Computed values

formula & case & theory & remark & result \\
\hline
amorphous In-Ga-O with In:Ga = 1:1 & Ga atom (bonded to 5 O at 1.88 to 2.07 Å), defect-free, melt-quenched sample 8 & r2SCAN & such values missed their lab check; a learned potential made the glass & C_Q (e²qQ/h) of ⁷¹Ga -21.3 MHz; η$_Q$ 0.57 \\
amorphous oxide with a metal composition of In:Ga:Zn = 3:2:1 & Ga atom (bonded to 4 O; 2.33 Å from the defect) at interstitial H (charge -1; as a hydroxyl; nearest metals Ga at 2.3 Å, Ga at 2.6 Å, Zn at 2.6 Å, Ga at 2.7 Å and In at 2.9 Å) & HSE06 on r²SCAN geometries & such values missed their lab check; a learned potential made the glass; it may ionize in a larger cell; metals trap two of the electrons, and in HSE06 such forms are almost never as stable as charge +1 & C_Q (e²qQ/h) of ⁷¹Ga 26.1 MHz \\
amorphous In-Ga-O with In:Ga = 1:5 & Ga atom (bonded to 4 O at 1.80 to 1.89 Å), defect-free, melt-quenched sample 8 & r2SCAN & such values missed their lab check; a learned potential made the glass & C_Q (e²qQ/h) of ⁷¹Ga -19.3 MHz; η$_Q$ 0.62 \\
amorphous oxide with a metal composition of In:Ga:Zn = 2:3:1 & Ga atom (bonded to 4 O; 2.68 Å from the defect) at an O vacancy holding one H (charge +1; as H on metal; the missing O was bonded to 3 In and 1 Ga; nearest metals In at 2.3 Å, In at 2.4 Å, Ga at 2.4 Å, In at 2.5 Å and Ga at 2.8 Å) & r2SCAN & such values missed their lab check; a learned potential made the glass & C_Q (e²qQ/h) of ⁷¹Ga -16.9 MHz; η$_Q$ 0.49 \\